Calculated properties

Crystal; Symmetry; System; Theory; Remark; Result; measured
ScBi3Se6; P21/m; (010) surface, 8.0 Å film; HSE06; -; calculated VBM–CBM gap 1.49 eV; -
trigonal V3Mo5N8; #164; S_N (next to 3 Mo and 3 V), 1 of 16 replaced; SG4; -; near-Fermi-level density of states (DOS, window half-width ≈ 0.4 eV) 0.482 states/eV per atom; -
SrSbAsO6; P312; neutral H interstitial, 27-atom cell; DD-r²SCANH; doubtful; calculated widest DOS gap near the Fermi level EF 3.069 eV; -
In3Ga2P2As3; Cm; C substituting for P (next to 2 Ga and 2 In), 1 in 6; r²SCAN; -; "a-axis length 13.64 Å; cell parameter along the b axis 4.042 Å; length of lattice vector c 10.05 Å; average bond length at the dopant site (4 nearest neighbors) 2.134 Å; volume change per atom -3.186 %"; -
rhombohedral In2CS; #166; -; PET-OMat-S (machine-learned potential); -; volume per atom 17.3 Å^3/atom; -
ZnMoO4; P2/c; (001) surface, 7.3 Å film; HSEsol; -; calculated Eg^dir 3.990 eV; bulk ZnMoO4 (wolframite, P2/c): band gap = 3.22 eV
trigonal zirconium molybdate (ZrMo2O8); #164; As_Mo, 16.7% As-doped; r²SCAN+D3(BJ); -; "a-axis length 5.858 Å; length of lattice vector c 5.764 Å; average bond length at the dopant site (4 nearest neighbors) 1.678 Å; volume change per atom -1.776 %"; -
hexagonal Nb4VN5; #187; neutral Vac_N (site 1 of 3), periodic cell with 40 atoms; vdW-DF2; -; near-Fermi-level density of states (DOS, window half-width ≈ 0.4 eV) 0.259 states/eV per atom; -